Computed values

Crystal  Space group  System  Method  Remark  Result
Pd3Pt2  I4/mmm, #139  (001) surface  DFT-PBEsol  -  surface energy σ 1.94 J/m2
Sc2SbS  Pnma, #62  (013) surface  DFT (r2SCAN)  on (013), N next to Sc, H to Sb and Sc  activation barrier E_a for NH3(ads) dissociation calculated with the r2SCAN functional 0.93 eV; E_TS for NH3 dissociation in r2SCAN -0.241 eV
MgGe(BO3)2  R-3  -  r2SCAN+U  -  bulk modulus B_0 168 GPa
Mn5Ga  C2/m, #12  (310) surface, slab: large  RPBE  relaxed again to a volume 11% smaller than its try's  C adsorption energy (RPBE) 0.89 eV
tetragonal tungsten disilicide  -  (110) surface  the study of adsorption in HSE06+D4 (starting from r2SCAN's structures)  -  ΔE_ads of O (HSE06-D4) -0.81 eV; ΔE_ads of N (HSE06-D4) -1.39 eV; difference in adsorption energies ΔE_ads(N) − ΔE_ads(O) from D4-corrected HSE06 -0.58 eV
Co4Pt5  I4/mmm  -  DFT (r2SCAN)  -  formation energy E_f of the most favorable swap defect between two different elements -0.07 eV
Cd2Ge2AsP3  C2, #5  (30-1) surface  DFT (r2SCAN)  -  surface energy σ 0.70 J/m2
Pd4Cu3  C2/m, #12  -  DFT (r2SCAN)  -  volume per atom 13.8 Å³ per atom
Sc3Ir4In  R-3m  -  DFT (r2SCAN)  -  enthalpy of formation -0.93 eV per atom
Zr5Sb3O  P63/mcm, #193  -  DFT (r2SCAN)  -  enthalpy of formation -1.22 eV per atom
arsenopyrite-type RuSbS  -  -  a search for surface states (r2SCAN)  may differ on a face or cut of like energy  calculated extent of unoccupied surface states into the band gap 0.28 eV; calculated extension of filled surface states into the gap from the valence band edge 0.43 eV; calculated total extent of surface states into the band gap 0.72 eV
bismuth tantalate  Pnna, #52  -  an optimally tuned hybrid (PBE-based, with a spin-orbit correction)  -  calculated difference between the minimum direct gap and the fundamental gap with the optimally tuned hybrid functional 0.00 eV
Te7O6F30  R-3  Mn on Te's site  the study of a defect (r2SCAN+rVV10, along one configuration coordinate)  -  FWHM of the defect emission band at 300 K 0.53 eV; Huang–Rhys parameter S of the defect center 9.1
Sc3Ga5O12  Ia-3d, #230  Cd(Sc) defect  the study of a defect (r2SCAN, against HSE06's band edges, with one trapped carrier's self-interaction removed)  -  defect formation energy for a midgap Fermi level, minimized over the allowed atomic chemical potentials -0.19 eV; defect formation energy at mid-gap on the lowest-energy site under the most favorable growth conditions -0.19 eV
CdIn4Sb4S  R3m  -  the study of doping limits (r2SCAN+rVV10, against HSE06's band edges)  -  upper limit of the Fermi level under n-type doping, measured down from the CBM -0.17 eV; p-type Fermi level limit above E_v -0.33 eV; max(n-type doping limit below CBM, p-type doping limit above VBM) -0.17 eV
Ag4TeSe5  I4/m, #87  (001) surface  the study of adsorption in HSE06 (starting from r2SCAN+rVV10's structures)  -  energy of adsorption of CO from the Heyd–Scuseria–Ernzerhof (HSE06) functional -0.09 eV